Computed values

barium tellurite [R3m]
functional: r2SCAN+rVV10, averaged at 300 K
avg. mh*: 1.20 m_0

chalcopyrite silver gallium telluride, gap: HSE06, wavelength: 589, thickness: 500
functional: r2SCAN+rVV10 with independent particles and HSE06's gap, where absorption reaches 1 per μm
photon energy at α = 1 × 10⁴ cm⁻¹: 1.40 eV

chromium(II) chloride [P4₂/mnm]
functional: r2SCAN+rVV10
calculated density: 2.99 g/cc
decomposition energy ΔEd (compound minus competing phases): 7 meV per atom
energy of cohesion: 3.56 eV per atom
experiment: CrCl2 (Pnnm): density = 2878 kg/m³, or 2.878 g/cm³ (298 K), cohesive energy = 3.58 eV per atom (heats of formation)

lanthanum oxybromide [P4/nmm]
functional: DFT (PBEsol)
calculated density: 6.28 g/cc
experiment: density = 6.11 g/cm³ (PbFCl type, X-ray density from lattice constants, X-ray diffraction)